Computed values

| Formula | Case | Method | Remark | Result |
|---|---|---|---|---|
| α-cristobalite SiO2(101) slab bearing 4.9 single silanols (≡Si-OH) per square nanometer of surface | band of the Hf-Cl stretch of Cl bonded to Hf (mixed with the Hf-O stretch of OH bonded to Hf and Si; the lower in wavenumber of 2 such; one mode per cell) at the reacting site after the step O-HfCl3* + MeOH → O-HfCl2(OMe)* + HCl (earlier: HfCl4 binds at O-H and loses Cl as HCl), 1.6 nm² cell | PBEsol | such values missed their lab check in r2SCAN+rVV10; the product may have lower forms; less sure, as it couples to atoms that were held | vibrational frequency in the harmonic approximation 319 cm-1 |
| hydroxylated m-HfO2(001) surface at a bridging OH coverage of 7.6 nm⁻² | band of the bend of OH bonded to two Hf (the 2nd highest in wavenumber of 5 such; 4 modes per cell) at the reacting site before the step O-H* + HfCl4 → O-HfCl3* + HCl, 1.1 nm² cell | rev-vdW-DF2 | such values missed their lab check in r2SCAN+rVV10 | harmonic freq. (intensity-weighted avg.) 692 cm-1 |
| (2×1)-reconstructed Si(001) with all other surface sites left bare | band of the Si-H stretch of SiH bonded to two Si and Sn (one mode per cell) at the reacting site before the step H* + H* → H2(g) (at the two atoms of one dimer (Si-H and Sn-H)), 2.4 nm² cell | r2SCAN+rVV10 | - | vibrational frequency in the harmonic approximation 2166 cm-1; anharmonic wavenumber ν̃_anh (Morse approximation) 2086 cm-1; harmonic frequency with H replaced by D 1558 cm-1 |
| hydroxylated α-Al2O3(0001), with 15.3 bridging OH per nm² | band of the Al-O stretch of OH bonded to two Al (mixed with the Al-O stretch of OH bonded to two Al and Ti; the lower in wavenumber of 2 such; one mode per cell) at the reacting site after the step O-SiMe3* + TiCl4 → O-TiCl3* + SiMe3Cl (earlier: SiMe3(NMe2) binds at O-H and loses NMe2 as HNMe2), 1.4 nm² cell | PBEsol | such values missed their lab check in r2SCAN+rVV10; the product may have lower forms; less sure, as it couples to atoms that were held | vibrational frequency in the harmonic approximation 616 cm-1 |
| GaN(10-10), with one NH2 on each top Ga and one H on each top N | band of the wag of NH2 bonded to Ga (mixed with the rock of NH2 bonded to Ga; the higher in wavenumber of 2 such; one mode per cell) at the reacting site after the step N-H* + HfCl4 → N-HfCl3* + HCl, 1.0 nm² cell | PBEsol | the product may have lower forms | vibrational frequency in the harmonic approximation 737 cm-1 |